Simulation summary

Crystal, System, Functional, Remark, Maximum C-C bond length within the adsorbate [Å], Length of the longest Ru-C bond within the adsorbed species [Å], Length of the longest C-O bond within the adsorbed species [Å]
Ru(Me-amd)2(CO)2 adsorbed on Ru(10-15) precovered with 11.8 H per nm², "1.69 nm² cell, Me-amd: N,N'-dimethylacetamidinate", rev-vdW-DF2, an adsorbed state may be short-lived, 1.51, 2.02, 1.28